DFT results

| compound | space group | system | functional | remark | result | experiment |
|---|---|---|---|---|---|---|
| CrCoAs | P4/nmm, tetragonal | biaxially strained by +1.5% in the (001) plane | LDA | - | volume 12.3 Å^3/atom | - |
| 6H-Ba4Ta2O9 | P63/m, hexagonal | biaxially strained by +2.4% in the (0001) plane, cell otherwise fixed | PBEsol | without LO-TO splitting | ω_max(Γ) 758 cm^-1 | - |
| SnSi5C6 | C2, monoclinic | under 10 GPa pressure | PBEsol | - | harmonic average of the effective mass of holes over crystal directions 0.539 mₑ | - |
| ScN | P63/mmc, hexagonal | biaxially strained by +1.5% in the (0001) plane | LDA | - | a 3.715 Å; unit cell dimension c 4.386 Å; ρ 3.736 g cm⁻³; mean nearest-neighbour distance 2.145 Å; d_min(Sc–first shell) 2.145 Å; largest Sc–ligand distance in the first coordination shell 2.193 Å | unstrained ScN (phase not stated): density 4.21 g/cm³ (theoretical density, cubic) |